First-principles data

HSE06 ΔSCF on r²SCAN+rVV10 geometries run on amorphous HfO2 with 6.7 OH per nm², Si atom (in SiH2; bonded to 2 H, and to 2 O of the surface) of reacted SiH2 (turned into H3OSi (with OH from the slab, on O)), coverage 0.84 per nm² (remark: not checked against measurements; one small patch, and a learned potential made the glass; other products may be lower; less sure, as electrons probably drifted into a level that the hole pulls down) finished: Si 2p3/2 binding energy shift relative to Si bonded to 2 H in gas-phase SiH2 = -2.31 eV
rev-vdW-DF2 run on N2O* → NO* + N* on Cp-precovered Mo(110) (2.3 Cp/nm²), periodic surface cell of 1.75 square nanometres (remark: this method missed its lab check on clean surfaces' barriers) finished: reverse barrier referenced to the products adsorbed separately = 2.41 eV, apparent activation energy relative to the gas-phase reactant = -2.82 eV
r²SCAN with HSE06 band edges run on rhombohedral AlLaO3 [R-3c], Ru in an interstitial position (remark: a lower state may be missing; a further charge may be stable) finished: lowest thermodynamically stable charge state = 0.00 e
r2SCAN run on alpha-quartz SiO2 [P3221], C on Si's site next to a vacancy of O, net spin 0 μB at charge 0 and 1 μB at charge -1, in a metastable form at charge -1 (remark: one vibration describes it poorly; such values missed their lab check) finished: Huang–Rhys factor for lattice relaxation after the charge-state change -1 → 0, evaluated in charge state 0 = 83, energy of the effective phonon mode at charge 0, 1D configuration coordinate for the 0/-1 transition = 22 meV, energy of the effective phonon mode at charge -1, 1D configuration coordinate for the 0/-1 transition = 18 meV, PL FWHM (0 K, hole capture, initial charge -1) = 0.55 eV
r²SCAN ΔSCF on r²SCAN+rVV10 geometries run on clean (0001) face of Al2O3 in the alpha phase, B atom (bonded to 3 H, and to O of the surface) of intact adsorbed BH3, adsorbed at a surface density of 0.73 × 10¹⁴ per cm² (remark: not checked against measurements) finished: B 1s binding energy shift relative to B bonded to 3 H in gas-phase BH3 = -3.09 eV, initial-state contribution to the boron 1s chemical shift from boron with 3 bonded hydrogen neighbours in BH3 vapour = -0.71 eV, final-state component ΔE_final of the B 1s shift from B bonded to 3 H in BH3 gas = -2.38 eV
r²SCAN on HSE06 geometries run on B1 MgO, vacancy on the Mg sublattice neighboring a substitutional Al impurity at the Mg site, charge 0, spin 1/2, about Cs symmetry, nucleus: Mg with 6 O at 2.03 to 2.15 Å, 2.15 Å from the atom with the most spin, mean of 2 alike (remark: HSE06, which gave the structure, may spread the hole too far; its structure isn't quite that of the measured centre; the isotropic part lacks core polarization) finished: ²⁵Mg isotropic hyperfine coupling constant = 2.07 MHz, anisotropic ²⁵Mg hyperfine coupling constant b (A∥ = a + 2b) = -0.14 MHz
rev-vdW-DF2 run on reaction SiH3N(CH3)2* → N(CH3)2* + SiH3* on Ni-terminated δ-Ni2Si(100) (axes b < a < c) precovered with 5.7 Cl per nm², periodic surface cell of 1.05 square nanometres (remark: this method missed its lab check on clean surfaces' barriers; the layer rearranges into a higher form than its reference, and a lower one may exist) finished: apparent activation energy relative to the gas-phase reactant = -1.00 eV, transition-state destabilization relative to the clean surface, both energies referenced to the gas (positive = less stable) = 0.36 eV
PBEsol on HSE06 geometries run on rutile SnO2 [P42/mnm], Ag on Sn's site, charge 0, spin 1/2, about C2h symmetry, nucleus: Sn with 6 O at 2.06 to 2.07 Å, 5.73 Å from the atom with the most spin, mean of 4 alike (remark: the isotropic part lacks core polarization) finished: ¹¹⁹Sn isotropic hyperfine parameter = 8.26 MHz, anisotropic part (A∥ − a)/2 of the ¹¹⁹Sn hyperfine interaction = -0.12 MHz